According to r2SCAN+rVV10, a free-standing (100) slab of polar orthorhombic (Pca21) Hf0.5Zr0.5O2 with 6 cation layers (polar axis c, Hf and Zr in alternate planes, 1×2 cell, bare, doped with 1 La for Hf and 1 F for O per 51 Å² cell, dopants in the middle layers) (remark: not checked against measurements) has a mean La ECoN of 7.4, an average bond length d_avg at the La site of 2.388 Å, an average Bader charge of La of 2.17 e, a mean cation CN of F of 3, an average bond length d_avg at the F site of 2.240 Å and an average Bader charge of F of -0.80 e.